La3YLu4O12 (Pm)
functional: DFT (r2SCAN)
remark: doubtful
mean electron mass: 2.56 m_e

In3Al2AsSb4 (C2), (100) surface, 5.0 Å film
functional: PET-OMAD-S+D3(BJ) (machine-learned potential)
surface energy: 0.96 J/m2

In3Se3S (R-3m)
functional: DFT (r2SCAN)
density of states within about 0.4 eV of the Fermi level: 0.324 states/eV per atom
shear modulus (Hill average): 11.17 GPa
Young's modulus (Hill average): 31.37 GPa
energy of mixing from In3S4 and In3Se4 in the Fd-3m structure: 4.275 meV/atom
Poisson's ratio (Hill average): 0.405
longitudinal speed of sound in a polycrystal: 3.584 km/s

WFe2Al (P4/mmm), (110) surface, t_film = 16.1 Å
functional: optB86b-vdW
density of states within about 0.2 eV of the Fermi level: 0.721 states/eV per atom

Mg2Ni3O8 (C2/m)
functional: vdW-DF-C09
calculated widest gap near the Fermi level: 0.692 eV
calculated gap between filled and empty levels: 0.692 eV

Sn3GeS3Se5 (P3m1), Cr substituting for Sn (site 2 of 3), 1 in 12
functional: r2SCAN+rVV10
calculated gap between filled and empty levels: 0.000 eV

TaIrNi4 (F-43m)
functional: hybrid DFT (HSE06)
calculated band gap: 0.00 eV

BeZn6S4Te3 (Cm)
functional: SCAN+rVV10
calculated widest gap near the Fermi level: 1.389 eV
calculated gap between filled and empty levels: 1.389 eV

BaNb7O9 (P4/mmm), substitutional Cd impurity at the Nb site (site 3 of 3), doped with 7.14% cadmium
functional: DFT (LDA)
density of states within about 0.4 eV of the Fermi level: 0.322 states/eV per atom

Hf3Zr3Ti2N8 (Cm), neutral N monovacancy (next to 2 Hf, 2 Ti and 2 Zr), 48-atom supercell, elemental reference states
functional: r2SCAN+SOC
remark: doubtful: it includes the strain energy of another functional's geometry
defect formation energy: 3.47 eV

Mn2CoGe (F-43m)
functional: DFT-PBEsol
remark: doubtful
density of states within about 0.4 eV of the Fermi level: 0.786 states/eV per atom
spin polarisation near the Fermi level: 64.07 %

MgGdAg (P31m)
functional: hybrid DFT (HSE06)
remark: not the ground state
density of states within about 0.4 eV of the Fermi level: 0.603 states/eV per atom
spin polarisation near the Fermi level: 7.18 %
largest spin moment on one atom: 7.401 μB

corundum-type Ti2O3 (R-3c)
functional: DFT-PBEsol
density of states within about 0.4 eV of the Fermi level: 0.582 states/eV per atom

Nb2Cu3Al (P63/mmc), (10-10) surface, 8.5 Å film
functional: DFT-PBEsol
surface energy: 2.17 J/m2

Cs2Pt3S4 (Fmmm)
functional: TM
calculated band gap: 1.60 eV

Ta8V (I4/mmm), (110) surface, t_film = 13.8 Å
functional: HISS
calculated band gap: 0.00 eV